Formula & Space group & Functional & Remark & E$_f$ [eV/atom] \\
\hline
cubic ZnSn$_2$ & Fm-3m, #225 & r2SCAN+rVV10 & - & 0.1 \\
orthorhombic ZnBiCl & Cmcm, #63 & HSE06+D3(BJ) & - & -0.5 \\
tetragonal MgCdZn$_2$O$_4$ & I-4m2, #119 & PBEsol+D3(BJ) & doubtful: it includes the strain energy of another functional's geometry & -1.6 \\
trigonal InGaBP$_3$ & P3m1, #156 & DFT (PBEsol) & - & 0.0 \\
trigonal Co$_2$Cd$_2$Ge & P-3m1, #164 & RPA@r2SCAN & - & 0.1 \\
trigonal SnGeTiO$_6$ & P312, #149 & DFT (PBEsol) & - & -2.1 \\
tetragonal LaNiGa$_3$ & I4mm, #107 & SOGGA & - & -0.7 \\
tetragonal Ti$_2$Cd & I4/mmm, #139 & r2SCAN+rVV10 & - & -0.1 \\